Simulation summary

amorphous SiO2 with 4.1 OH per nm², C atom (bonded to H, 2 C and Mg; one of 6 alike) of intact adsorbed MgCp2, coverage 0.69 per nm² by r2SCAN ΔSCF on r2SCAN+rVV10 geometries (remark: not checked against measurements; one small patch, and a learned potential made the glass; the surface is metastable, as it has a lower form; partly dissociated, with a bond stretched by over 18%) → C 1s binding energy shift relative to C bonded to H, 2 C and Mg in gas-phase MgCp2 -0.78 eV, initial-state part of the C 1s binding-energy shift relative to C bonded to H, 2 C and Mg in gas-phase MgCp2 0.03 eV
monoclinic hafnium(IV) oxide, pair made of the Li interstitial and substitutional C on the O site, charge +1, on the O site with 4 Hf at 2.14 to 2.25 Å, atom: C with 1 O at 1.63 Å, 4 Hf at 2.13 to 2.33 Å and 1 Li at 2.26 Å, part of the defect by HSE06 ΔSCF on r2SCAN geometries (remark: such values missed their lab check) → C 1s binding energy minus that of interstitial carbon in charge state +4 -9.09 eV